According to r2SCAN-D4//ωB97X-D3(BJ), the gas-phase reaction Hf(CH3)2Cp2 + Si(OH)(OSiH3)3 → Hf(OSi(OSiH3)3)(CH3)2Cp + CpH (second reactant: a molecular model of a lone silanol; surface modeled: silica) (remark: not checked against measurements) has a molar reaction enthalpy ΔrH at T = 298 K of -20.9 kJ mol⁻¹.

According to ωB97M(2)//PBE0-D3(BJ), the gas-phase reaction Y(OEt)3 + H2O → Y(OH)(OEt)2 + EtOH (remark: not checked against measurements) has a ΔH(298 K) of reaction of 6.2 kJ mol⁻¹.

According to r2SCAN-D4//ωB97X-D3(BJ), gas-phase ligand exchange between Pt(CH2CHCH2)2 and Zn(C2H5)2 to form Pt(CH2CHCH2)(C2H5) and Zn(CH2CHCH2)(C2H5) (remark: not checked against measurements) has a molar reaction enthalpy ΔrH at T = 298 K of 94.7 kJ mol⁻¹.

At the r2SCAN-D4//PBE0-D3(BJ) level, the gas-phase reaction TeH(NHMe) → TeH2 + HN=CH2 (remark: not checked against measurements) shows a ΔH(298 K) of reaction of 56.0 kJ mol⁻¹.

At the ωB97M-V//ωB97X-D3(BJ) level, gas-phase ligand exchange between SiCl4 and SiH(CH3)3 to form SiHCl3 and SiCl(CH3)3 (remark: not checked against measurements) shows a molar reaction enthalpy ΔrH at T = 298 K of -27.8 kJ mol⁻¹, a ΔG of reaction at 100 °C and 1 bar of -33.0 kJ mol⁻¹, a ΔG of reaction at 200 °C and 1 bar of -34.4 kJ mol⁻¹, a ΔG of reaction at 300 °C and 1 bar of -35.8 kJ mol⁻¹ and a ΔG of reaction at 400 °C and 1 bar of -37.3 kJ mol⁻¹.

At the PBE0-D3(BJ) level, the gas-phase reaction Ti(CH3CH(CH3)O)4 → Ti(CH3CH(CH3)O)3 + CH3CH(CH3)O (remark: not checked against measurements) shows an enthalpy change for the reaction at 298 K of 388.2 kJ mol⁻¹ and a ΔrS at 298 K, 1 bar of 233 J/(mol K).

At the PBE0-D3(BJ)//ωB97X-D3(BJ) level, the gas-phase reaction MoO2F2 + CH3OH → MoO2(CH3O)F + HF (remark: the same calculation in ωB97M-V missed its lab check on transition metals' reaction enthalpies) shows a molar reaction enthalpy ΔrH at T = 298 K of 2.1 kJ mol⁻¹.

At the RPBE//PBE0-D3(BJ) level, the gas-phase reaction Al(CH3CH(CH2)CH3)2(CH3O) → Al(CH3CH(CH2)CH3)(CH3CHCH2)(CH3O) + CH3 (remark: not checked against measurements) shows an enthalpy change for the reaction at 298 K of 272.8 kJ mol⁻¹.

According to r2SCAN-D4//PBE0-D3(BJ), the gas-phase reaction SiCl3(NHEt) → SiCl3(NH2) + C2H4 (remark: not checked against measurements) has a ΔH(298 K) of reaction of 75.1 kJ mol⁻¹.

According to ωB97M(2)//PBE0-D3(BJ), the gas-phase reaction AlH2(CH3) → Al(CH3) + H2 (remark: the same calculation in ωB97M-V missed its lab check) has an enthalpy change for the reaction at 298 K of 114.7 kJ mol⁻¹.

According to ωB97M-V//ωB97X-D3(BJ), Ta(CH3)3Cl2 + Si2H6 → Ta(SiH3)(CH3)3Cl + SiH3Cl (silylation, gas phase) (remark: not checked against measurements) has a molar reaction enthalpy ΔrH at T = 298 K of 84.4 kJ mol⁻¹, a ΔG of reaction at 100 °C and 1 bar of 83.6 kJ mol⁻¹, a ΔG of reaction at 200 °C and 1 bar of 82.6 kJ mol⁻¹, a ΔG of reaction at 300 °C and 1 bar of 81.4 kJ mol⁻¹ and a ΔG of reaction at 400 °C and 1 bar of 80.1 kJ mol⁻¹.

According to CCSD(T)//PBE0-D3(BJ), the gas-phase reaction SiH3I → SiHI + H2 (remark: not checked against measurements) has an enthalpy change for the reaction at 298 K of 186.3 kJ mol⁻¹.

At the CCSD(T)//PBE0-D3(BJ) level, the gas-phase reaction GaMe2(O2CH) → GaHMe2 + CO2 (remark: not checked against measurements) shows a ΔH(298 K) of reaction of 115.6 kJ mol⁻¹.

At the r2SCAN-D4//PBE0-D3(BJ) level, the gas-phase reaction MoOCl2 → MoOCl + Cl shows an enthalpy change for the reaction at 298 K of 434.0 kJ mol⁻¹.

According to PBE0-D3(BJ)//ωB97X-D3(BJ), the gas-phase protolysis MoO2Cl2 + CH3CH(CH3)OH → MoO2(CH3CH(CH3)O)Cl + HCl (remark: the same calculation in ωB97M-V missed its lab check on transition metals' reaction enthalpies) has a molar reaction enthalpy ΔrH at T = 298 K of -2.5 kJ mol⁻¹.

At the PW6B95-D3(BJ)//ωB97X-D3(BJ) level, gas-phase ligand exchange between Co(CH2CHCH2)(CO)3 and AlH3 to form CoH(CO)3 and AlH2(CH2CHCH2) (remark: not checked against measurements) shows a molar reaction enthalpy ΔrH at T = 298 K of 32.9 kJ mol⁻¹.

According to ωB97M-V//ωB97X-D3(BJ), the gas-phase reaction Si(CH3)3(N(CH3)2) + C6H5OH → Si(CH3)3(OC6H5) + HN(CH3)2 (second reactant: a molecular model of a phenolic hydroxyl; surface modeled: an oxidised carbon mask, or a resist) (remark: not checked against measurements) has a molar reaction enthalpy ΔrH at T = 298 K of -49.9 kJ mol⁻¹, a ΔG of reaction at 100 °C and 1 bar of -45.4 kJ mol⁻¹, a ΔG of reaction at 200 °C and 1 bar of -43.6 kJ mol⁻¹, a ΔG of reaction at 300 °C and 1 bar of -41.6 kJ mol⁻¹ and a ΔG of reaction at 400 °C and 1 bar of -39.5 kJ mol⁻¹.

According to PW6B95-D3(BJ)//ωB97X-D3(BJ), the gas-phase silylation Rh(CH2CHCH2)3 + SiHCl3 → Rh(CH2CHCH2)2(SiCl3) + CH3CHCH2 (remark: not checked against measurements) has a molar reaction enthalpy ΔrH at T = 298 K of -92.1 kJ mol⁻¹.

According to r2SCAN-D4//PBE0-D3(BJ), the gas-phase reaction ReO3Me + H2O → ReO3(OH) + CH4 (remark: not checked against measurements) has a ΔH(298 K) of reaction of -63.8 kJ mol⁻¹.

At the ωB97M-V//PBE0-D3(BJ) in PySCF level, the gas-phase reaction Rh(C2H4)2(acac) → Rh(C2H4)2 + acac (acac: acetylacetonate) (remark: not checked against measurements; unsure, as CCSD(T) disagrees) shows an enthalpy change for the reaction at 298 K of 351.5 kJ mol⁻¹.

According to ωB97M-V//PBE0-D3(BJ), the gas-phase reaction TaF4(NEt2) → TaHF4 + EtN=CHMe (remark: not checked against measurements) has a ΔH(298 K) of reaction of 196.0 kJ mol⁻¹, a G(products) − G(reactants) at 298 K and 1 bar of 141 kJ mol⁻¹, a G(products) − G(reactants) at 500 K and 1 bar of 101 kJ mol⁻¹ and a G(products) − G(reactants) at 700 K and 1 bar of 61 kJ mol⁻¹.

According to r2SCAN+rVV10//PBE0-D3(BJ), the gas-phase reaction Ru(hfac)2(CO)2 → Ru(hfac)2(CO) + CO (hfac: hexafluoroacetylacetonate) (remark: the same calculation in ωB97M-V missed its lab check) has an enthalpy change for the reaction at 298 K of 204.0 kJ mol⁻¹.

At the PW6B95-D3(BJ)//ωB97X-D3(BJ) level, the gas-phase ligand exchange Si(OCH3)4 + SiH2Cl2 → SiCl(OCH3)3 + SiH2ClOCH3 (remark: not checked against measurements) shows a molar reaction enthalpy ΔrH at T = 298 K of -5.2 kJ mol⁻¹.

At the PBE0-D3(BJ) level, the gas-phase reaction ZrBr3 → ZrBr2 + Br (remark: not checked against measurements; a ground state's spin is unsure) shows an enthalpy change for the reaction at 298 K of 438.6 kJ mol⁻¹ and a ΔrS at 298 K, 1 bar of 136 J/(mol K).